{"compound": "monoclinic TaSb3O8", "space_group": "Pc", "method": "DFT (r2SCAN)", "net magnetic moment [μB/atom]": 0.0}